DFT results

1. lutetium scandate (P3m1), with the lattice vectors of LaScO$_3$: WC theoretical lowest direct band-gap energy E$_{dir}$ 3.425 eV
2. In$_6$Ga$_2$Te$_3$Se$_5$ (Pm), biaxial ε$_∥$ = +1%, (001) plane: HSE06@PBE theoretical bandgap 0.39 eV
3. Sc2Al (P63/mmc), on the lattice of Sc2In: PBE electronic density of states near the Fermi level (within about 0.2 eV) 1.279 states/eV per atom
4. Ga4TeSeS2 (#156): PET-MAD-S 1.6+D3(BJ) (machine-learned potential) formation energy from the elements -0.65 eV/atom
5. Mn$_3$Co$_3$Pt$_2$ (P4mm): PBE (remark: not the ground state) unit-cell edge length a 3.790 angstrom, length of lattice vector c 7.444 angstrom, crystallographic density D$_x$ 11.37 g/cm^3, avg. NN distance r$_{NN}$ 2.576 angstrom, d$_{min}$(Mn–first shell) 2.593 angstrom, longest Mn bond length in the first coordination shell 2.820 angstrom
6. AlGa$_2$P$_2$As (Imm2): PBE theoretical bandgap 1.50 eV
7. monoclinic ordered In0.25Ga0.25Al0.5Sb (#8), -0.5% [001] uniaxial strain: HSE06@PBE theoretical bandgap 1.09 eV
8. Ge$_2$Ga$_2$Te$_5$ (P$\bar{3}$m1), biaxial ε$_∥$ = -1.2%, (0001) plane: BLYP (remark: doubtful: the k-mesh, or the interpolation on it, may be too coarse) electronic density of states near the Fermi level (within about 0.2 eV) 0.388 states/eV per atom